compound  symmetry  functional  result
TaNb$_3$C$_4$  No. 65  DFT (r2SCAN)  calculated band gap 0.00 eV
SrZn$_2$GaSi  No. 44  DFT (r2SCAN)  plasma frequency 4.55 eV; rms Fermi velocity 8.76 ×10⁵ m/s; resistivity times mean free path 22.3 ×10⁻¹⁶ Ω m²; lowest plasma frequency 2.66 eV; highest plasma frequency 5.41 eV; resistivity times mean free path along best axis 16.1 ×10⁻¹⁶ Ω m²